- SiO₂ (amorphous, free surface OH: 1.4 nm⁻²), etch step (*O)2SiF2 + HF(g) + NH3(g) → (*O)SiF3 + *OH + NH3(g) (HF breaking the Si-O back bond, with NH3 as the proton's relay; once the site has reacted with 1 HF), at the Si that starts bonded to F at 1.58, F at 1.58, O at 1.59 and O at 1.61 Å, whose 1.59 Å bond breaks, 1.45 nm² cell: transition-state theory on HSE06-D3(BJ)//r2SCAN+rVV10 (remark: r2SCAN+rVV10 missed its lab check on barriers; a barrierless path may exist; one patch of a glass that a learned potential made; one site of one small amorphous model; other bonds change too; the products lie above the transition state; the saddle may be that of another motion; the surface is metastable, as it has a lower form) log10 of the barrier-crossing rate constant in s⁻¹, from an intermediate, at 25 °C 2.9, log10 of the barrier-crossing rate constant in s⁻¹, from an intermediate, at 250 °C 7.8, log10 of the barrier-crossing rate constant in s⁻¹, from an intermediate, at 600 °C 10.5